Simulation summary

Compound	Symmetry	System	Functional	Result
TiNbO4	P-4m2	at 3 GPa	PW91	magnetic moment 0.15 μB/atom
triclinic Be4 Br3 I5	P1, No. 1	-	PBEsol+D3(BJ)+SOC	direction-averaged hole mass mh (harmonic mean) 0.898 mₑ